| Crystal | Space group | Theory | Result |
|---|---|---|---|
| CsMn4As3 | P4/mmm | r2SCAN | calculated least direct gap 0.67 eV |
| La2SeS2 | P-3m1, No. 164 | HSE06 | calculated least direct gap 3.16 eV |
| SrCa2Bi2 | Pnma, No. 62 | r2SCANh | calculated least direct gap 1.01 eV; density 5.37 g/cm³; energy above competing phases 52 meV/atom |
| HgHf(BO3)2 | R-3 | r2SCANh | calculated least direct gap 4.55 eV; density 7.39 g/cm³; energy above competing phases 19 meV/atom |
| CaP4 | P2_1/c, No. 14 | HSE06 | calculated least direct gap 1.71 eV |
| Cu2BeS2 | I-42d, No. 122 | HSE06 | calculated least direct gap 0.96 eV; density 4.59 g/cm³; energy above competing phases 58 meV/atom |
| Tl4BaTe3 | I4/mcm | HSE06 | calculated least direct gap 0.97 eV |
| Sr2(HF2)F5 | P-3m1 | HSE06 | calculated least direct gap 4.17 eV |
| Li3Ba2TaN4 | C2/c, No. 15 | HSE06 | calculated least direct gap 3.54 eV |
| MoBr2Cl | C2/c, No. 15 | r2SCAN+U+rVV10 | calculated least direct gap 1.70 eV |
| elpasolite-type Rb2NaAlF6 | - | r2SCAN0 | calculated least direct gap 10.93 eV; density 4.00 g/cm³; energy above competing phases -46 meV/atom |
| SrHgSiS4 | Ama2, No. 40 | HSE06 | calculated least direct gap 3.34 eV |
| Si4As2S11 | Cm | HSE06 | calculated least direct gap 3.12 eV |
| K4Na2O3 | C2/m, No. 12 | HSE06 | calculated least direct gap 2.92 eV; density 2.31 g/cm³; energy above competing phases 36 meV/atom |
| Pb2P2Se6 | P2_1/c, No. 14 | r2SCAN+rVV10 | calculated least direct gap 2.02 eV |
| Zn2Al2TaN5 | Cc, No. 9 | HSE06 | calculated least direct gap 4.35 eV |